Task: estimate the r2SCAN+rVV10 result for the Mo/o-HfO2/Mo stack in short circuit ((001)-oriented Pca2_1 film, (110)-oriented metal) (8 cation planes thick, bcc Mo strained to fit the film, abrupt single-domain model, polarization counted from cubic fluorite, with 1/2 H added for each outermost cation at its top interface, polarized toward the top interface, at the interface that the polarization points toward) (remark: not checked against measurements).
Answer: number of contacts per unit area between film Hf and electrode Mo atoms 28.0 per nm², minimum d(Hf–Mo) across the interface (film Hf, electrode Mo) 2.81 Å and mean contact distance between the film's hafnium and the electrode's molybdenum atoms 3.26 Å